First-principles data

r2SCAN meta-GGA predicts that Mg substituting for In at an IDB*-type inversion domain boundary on (10-10) in InN in No. 186 (charge -1) has a Bader charge of Mg (on the site nearest the fault plane) of 1.70 e, a distance from Mg to its nearest atom (on the site nearest the fault plane) of 2.091 Å, a Bader charge of Mg (far from the fault) of 1.70 e and a distance from Mg to its nearest atom (far from the fault) of 2.107 Å.
r2SCAN meta-GGA predicts that cleavage through a sheet of Mg on Rh sites in the (111) plane of Rh in Fm-3m (4.0 Mg per nm² or 1 per 4 primitive cells of the plane, neutral cell, cut between atomic planes 2.19 Å apart, with Mg in the crystal before cleaving) has a Bader charge of Mg of 1.56 e, a shortest Mg-Rh distance of 2.687 Å and an expansion normal to the sheet of 0.06 Å.
r2SCAN+rVV10 predicts that one Mg atom on free-standing monolayer 1H-WSe2 with a vacancy of one W and three of its Se neighbours (cut from the upper face) (where it lands from below) has a Bader charge of Mg of 1.58 e, a Hirshfeld moment of Mg of 0.00 μB, a net spin moment of 0 μB, a shortest Mg-Se distance of 2.50 Å and a shortest Mg-W distance of 2.87 Å.
r2SCAN on r2SCAN+rVV10 geometries predicts that a surface Mg atom (bonded to 5 O, and to Cl of the adsorbate; 0.3 Å above the adsorbate-free surface's top heavy atom) beside reacted SiMe3Cl (split into C3H9Si (on O) and Cl (on Mg)) on bare, unpassivated (100) MgO (coverage 0.71 per nm²) (remark: other products may be lower) has a Bader charge of Mg (ground state) of 1.68 e and a Bader charge of Mg (with the core hole, counting its charge) of 2.25 e.
r2SCAN+rVV10 predicts that one Mg atom on free-standing monolayer 1T-ZrS2 with one S vacancy in the upper face (where it lands from below) has a Bader charge of Mg of 1.68 e, a Hirshfeld moment of Mg of 0.01 μB, a net spin moment of 2 μB and a shortest Mg-S distance of 2.34 Å.
r2SCAN meta-GGA gives Mg_i in amorphous GeO2 (charge 0, mean over cells' lowest sites) (remark: a learned potential made the glass) a Bader charge of Mg of 1.77 e and a net spin moment of 0 μB.
r2SCAN+rVV10 predicts that single Mg atom on freestanding 1H-MoTe2 monolayer with one Te vacancy in the top Te layer (where it lands from above) has a Bader charge of Mg of 1.41 e, a Hirshfeld moment of Mg of 0.09 μB, a net spin moment of 2 μB and a shortest Mg-Mo distance of 2.80 Å.
r2SCAN meta-GGA predicts that C on O's site next to Mg on Hf's site in HfZrO4 in Pc (polar orthorhombic phase, Hf and Zr in alternate (001) planes, charge +2, on the O site with 2 Hf at 2.04 to 2.13 Å and 1 Zr at 2.17 Å, atom: Mg with 6 O at 1.91 to 2.28 Å and 1 C at 2.34 Å, part of the defect) has a Bader charge of Mg (ground state) of 1.68 e.
r2SCAN meta-GGA gives Mo-site Mg at the energy barrier top for 1/2[1-11] shear on (110) in Mo in No. 229 a Bader charge of Mg (on the site nearest the fault plane) of 1.55 e, a distance from Mg to its nearest atom (on the site nearest the fault plane) of 2.764 Å, a Bader charge of Mg (far from the fault) of 1.56 e, a distance from Mg to its nearest atom (far from the fault) of 2.778 Å and a relaxation volume (far from the fault) of 0.8 Å³.
r2SCAN meta-GGA gives Mg substituting for Cu at an intrinsic stacking fault (ISF) on (111) in Cu in No. 225 a Bader charge of Mg (on the site nearest the fault plane) of 1.59 e, a distance from Mg to its nearest atom (on the site nearest the fault plane) of 2.576 Å, a Bader charge of Mg (far from the fault) of 1.59 e, a distance from Mg to its nearest atom (far from the fault) of 2.574 Å and a relaxation volume (far from the fault) of 5.4 Å³.
r2SCAN meta-GGA predicts that the magnesium–phosphorus complex (Mg_Si–P_Si) in beta-Si3N4 (charge -1, atom: Mg with 4 N at 1.93 to 1.98 Å, part of the defect) has a Bader charge of Mg (ground state) of 1.61 e.
rev-vdW-DF2 predicts that single Mg atom on freestanding 1H-NbS2 monolayer with one S vacancy in the top S layer (where it lands from below) has a Bader charge of Mg of 1.54 e, a Hirshfeld moment of Mg of 0.00 μB, a net spin moment of 0 μB and a shortest Mg-S distance of 2.37 Å.
r2SCAN meta-GGA gives Mg on Zn's site next to interstitial O in InGaZnO4 in P2/m (Ga and Zn ordered in rows, charge -2, atom: Mg with 6 O at 2.00 to 2.22 Å, part of the defect) a Bader charge of Mg (ground state) of 1.69 e.
r2SCAN+rVV10 gives one magnesium atom on a free-standing graphene sheet with a 21.8° tilt boundary of 5- and 7-membered carbon rings (where it lands) a Bader charge of Mg of 0.97 e and a shortest Mg-C distance of 2.42 Å.
r2SCAN meta-GGA predicts that an extra Mg atom in hydrogenated amorphous silicon carbonitride (SiCN:H) with 39% H (charge 0, mean over cells) (remark: the glass is a bond-switching model) has a Bader charge of Mg (at the transition state of migration) of 1.08 e, a net spin moment (at the transition state of migration) of 0 μB, a distance from Mg to its nearest atom (at the transition state of migration) of 1.94 Å and a strain energy of the glass (at the transition state of migration) of 3.24 eV.
r2SCAN meta-GGA predicts that Mg at an Ti site in a-Ti42C17N41 (mean over sites) (remark: a learned potential made the glass) has a Bader charge of Mg of 1.70 e, a Bader volume of Mg of 4.8 Å³, a magnetic moment of Mg of 0.0 μB and a distance from Mg to its nearest atom of 2.01 Å.
r2SCAN (VASP) gives Mg substituting for In at an intrinsic stacking fault (ISF) on (111) in InP in No. 216 (charge -1) a Bader charge of Mg (on the site nearest the fault plane) of 1.6 e, a shortest Mg-P distance (on the site nearest the fault plane) of 2.530 Å, a displacement of Mg off its site (on the site nearest the fault plane) of 0.00 Å, a Bader charge of Mg (far from the fault) of 1.6 e, a shortest Mg-P distance (far from the fault) of 2.526 Å and a displacement of Mg off its site (far from the fault) of 0.00 Å.
r2SCAN meta-GGA gives Mg substituting for Ir at the (110) antiphase boundary in AlIr in No. 221 (with a shift of 1/2[1-11], after sliding sideways from the ideal structure) a Bader charge of Mg (on the site nearest the fault plane) of 1.60 e, a distance from Mg to its nearest atom (on the site nearest the fault plane) of 2.659 Å, a Bader charge of Mg (far from the fault) of 1.60 e, a distance from Mg to its nearest atom (far from the fault) of 2.64 Å and a relaxation volume (far from the fault) of 3.6 Å³.
r2SCAN meta-GGA gives Mg on Ga's site next to interstitial H in beta-Ga2O3 in C2/m (charge 0, on the Ga site with 6 O at 1.94 to 2.07 Å, atom: Mg with 6 O at 1.97 to 2.19 Å, part of the defect) a Bader charge of Mg (ground state) of 1.69 e.
r2SCAN meta-GGA predicts that an isolated Mg atom dissolved in sp²-bonded a-BN (charge 0, mean over cells' lowest sites) (remark: the glass is a bond-switching model) has a Bader charge of Mg of 1.73 e and a net spin moment of 0 μB.
r2SCAN meta-GGA gives Mg on Ta's site in amorphous Ta2N (mean over sites) (remark: a learned potential made the glass) a Bader charge of Mg of 1.64 e, a Bader volume of Mg of 5.0 Å³, a magnetic moment of Mg of 0.0 μB and a distance from Mg to its nearest atom of 2.08 Å.
r2SCAN on r2SCAN+rVV10 geometries predicts that a Mg atom (bonded to 6 C, and to 2 O of the surface) of intact adsorbed MgCp2 on amorphous HfO2 with 6.7 OH per nm² (coverage 0.84 per nm²) (remark: one small patch, and a learned potential made the glass; partly dissociated, with a bond stretched by over 18%) has a Bader charge of Mg (ground state) of 1.68 e, a Bader charge of Mg (with the core hole, counting its charge) of 2.16 e and an adsorbate's gain of Bader electrons with the core hole (which overstates the charge transfer) of 0.16.
r2SCAN meta-GGA gives Mg substituting for Ru at the I1 intrinsic stacking fault on (0001) in Ru in No. 194 a Bader charge of Mg (on the site nearest the fault plane) of 1.59 e, a distance from Mg to its nearest atom (on the site nearest the fault plane) of 2.711 Å, a Bader charge of Mg (far from the fault) of 1.60 e, a distance from Mg to its nearest atom (far from the fault) of 2.685 Å and a relaxation volume (far from the fault) of 2.4 Å³.
r2SCAN meta-GGA predicts that vacancy-assisted magnesium migration in TaSi2 in No. 180 (on Si's site, paired with a vacancy of Si) has a Bader charge of Mg (in the lowest state) of 1.56 e, a magnetic moment of Mg (in the lowest state) of 0.0 μB, a relaxation volume (in the lowest state) of 4.9 Å³, a shortest Mg-Si distance (in the lowest state) of 2.53 Å and a shortest Mg-Ta distance (in the lowest state) of 2.76 Å.
r2SCAN meta-GGA gives Mg on B's site at the intrinsic stacking fault on (111) in BN in F-43m (charge -1) a Bader charge of Mg (on the site nearest the fault plane) of 1.68 e, a distance from Mg to its nearest atom (on the site nearest the fault plane) of 1.831 Å, a Bader charge of Mg (far from the fault) of 1.67 e and a distance from Mg to its nearest atom (far from the fault) of 1.82 Å.
r2SCAN meta-GGA gives Mg at an W site in a-W2N (mean over sites) (remark: a learned potential made the glass) a Bader charge of Mg of 1.58 e, a Bader volume of Mg of 5.0 Å³, a magnetic moment of Mg of 0.0 μB and a distance from Mg to its nearest atom of 2.42 Å.
r2SCAN (VASP) gives magnesium on an aluminum site at a coherent twin boundary (CTB) on (111) in ScAl3 in No. 221 (a mirror twin) a Bader charge of Mg (on the site nearest the fault plane) of 1.4 e, a shortest Mg-Al distance (on the site nearest the fault plane) of 2.816 Å, a displacement of Mg off its site (on the site nearest the fault plane) of 0.07 Å, a Bader charge of Mg (far from the fault) of 1.4 e, a shortest Mg-Al distance (far from the fault) of 2.903 Å and a displacement of Mg off its site (far from the fault) of 0.00 Å.
r2SCAN meta-GGA gives Mg_i in amorphous SiO2 (charge +2, mean over cells) (remark: a learned potential made the glass) a Bader charge of Mg (at the transition state of migration) of 1.79 e, a net spin moment (at the transition state of migration) of 0 μB, a distance from Mg to its nearest atom (at the transition state of migration) of 1.95 Å and a strain energy of the glass (at the transition state of migration) of 2.24 eV.
r2SCAN meta-GGA predicts that the boron–magnesium complex (B_Ga–Mg_Ga) in GaN (charge -1, atom: Mg with 4 N at 2.02 to 2.09 Å, part of the defect) has a Bader charge of Mg (ground state) of 1.62 e.
r2SCAN+rVV10 predicts that one Mg atom on free-standing monolayer 1H-MoSe2 with a vacancy of one Mo and all its six Se neighbours (where it lands) has a Bader charge of Mg of 1.43 e, a Hirshfeld moment of Mg of 0.03 μB, a net spin moment of 2 μB and a shortest Mg-Mo distance of 3.10 Å.
r2SCAN+rVV10 gives one magnesium atom on a suspended hexagonal BN single layer with one nitrogen monovacancy (where it lands from below) a Bader charge of Mg of 0.59 e, a Hirshfeld moment of Mg of 0.63 μB, a net spin moment of 1 μB and a shortest Mg-B distance of 2.42 Å.
r2SCAN meta-GGA gives Mg_i in amorphous WN (relaxed from the largest voids, mean over sites) (remark: a learned potential made the glass) a Bader charge of Mg (at the easiest hop's saddle) of 1.71 e, a Bader volume of Mg (at the easiest hop's saddle) of 5.0 Å³, a magnetic moment of Mg (at the easiest hop's saddle) of 0.0 μB and a distance from Mg to its nearest atom (at the easiest hop's saddle) of 1.96 Å.